First-principles data

ωB97X-D3(BJ) run on Ta(C2H5)Br4···Al(C2H5)2Br product complex formed by gas-phase ligand exchange between TaBr5 and Al(C2H5)3, singlet finished: Ta-Br distance (bond that the reaction breaks) = 2.71 Å, Ta-Br Mayer bond order (bond that the reaction breaks) = 0.60, Al-C distance (bond that the reaction breaks) = 3.71 Å, Al-C Mayer bond order (bond that the reaction breaks) = 0.00, Ta-C distance (bond that the reaction forms) = 2.16 Å, Ta-C Mayer bond order (bond that the reaction forms) = 1.13
ωB97X-D3(BJ) run on intermediate in the gas-phase exchange of ligands between TaBr5 and AlI3 to give TaBr4I and AlBrI2, singlet, with both the old and the new bonds finished: Ta-Br distance (bond that the reaction breaks) = 2.71 Å, Ta-Br Mayer bond order (bond that the reaction breaks) = 0.57, Al-I distance (bond that the reaction breaks) = 2.58 Å, Al-I Mayer bond order (bond that the reaction breaks) = 0.74, Ta-I distance (bond that the reaction forms) = 2.87 Å, Ta-I Mayer bond order (bond that the reaction forms) = 0.69
ωB97X-D3(BJ) run on gas-phase formation of Ta(NH2NH)Br4 and HBr from TaBr5 and N2H4 by protonolysis finished: Ta-Br distance (reacting bond in the first reactant) = 2.46 Å, Ta-Br Mayer bond order (reacting bond in the first reactant) = 1.15, Hirshfeld charge on the Ta in the first reactant = 0.48 e, H-N distance (reacting bond in the second reactant) = 1.02 Å, H-N Mayer bond order (reacting bond in the second reactant) = 0.99
ωB97X-D3(BJ) run on gaseous TaBr2⁺, triplet, cation of: tantalum dibromide finished: Ta-Br distance (center to ligand) = 2.336 Å, Br-Ta-Br angle = 121 degrees
ωB97X-D3(BJ) run on gas-phase conversion of TaBr5 to Ta(SiH3)Br4 via silylation by Si2H6 with release of SiH3Br finished: Ta-Br distance (reacting bond in the first reactant) = 2.46 Å, Ta-Br Mayer bond order (reacting bond in the first reactant) = 1.15, Hirshfeld charge on the Ta in the first reactant = 0.48 e, Si-Si distance (reacting bond in the second reactant) = 2.33 Å, Si-Si Mayer bond order (reacting bond in the second reactant) = 0.95, Hirshfeld charge on the Si at the reaction site in the second reactant = 0.2 e
ωB97X-D3(BJ) run on abstraction TaBr5(g) + SiCl3(g) → TaBr4(g) + SiBrCl3(g) finished: Ta-Br distance (reacting bond in the first reactant) = 2.46 Å, Ta-Br Mayer bond order (reacting bond in the first reactant) = 1.15, Hirshfeld charge on the Ta in the first reactant = 0.48 e